Calculated properties

The (21-30) face of C14 zirconium dialuminide [No. 194] was studied in r2SCAN meta-GGA, where its surface formation energy equals 1.81 J m-2.